rhombohedral graphite (carbon) (started as C2/m) was studied in r2SCAN+rVV10 (remark: doubtful: it includes the strain energy of another functional's geometry), where its total-energy difference E − E_P63/mmc equals 0.29 meV per atom.

InS (space group P63/mmc) (started as NiAs type) was studied in rev-vdW-DF2 (remark: doubtful: it includes the strain energy of another functional's geometry), where its total-energy difference E − E_P63/mmc equals 108.5 meV per atom.

Within LDA (VWN), hexagonal BN (boron nitride) (space group P-6m2, No. 187) (remark: doubtful: it includes the strain energy of another functional's geometry) is found to have a total-energy difference E − E_P63/mmc of -2.12 meV per atom.

D03 Mn3Ge was studied in LDA (VWN) (remark: doubtful: it includes the strain energy of another functional's geometry), where its total-energy difference E − E_P63/mmc equals -76.15 meV per atom.